orthorhombic BaAc₂NpN₅ (Immm) by r²SCAN shifted to the HSE06 gap -> n(0) 2.86, electronic dielectric constant 8.17, optical constant n at 589 nm 3.38, long-wavelength refractive-index anisotropy 0.146, birefringence (λ = 589 nm) 0.141, direct absorption onset at α = 1 μm⁻¹ 1.69 eV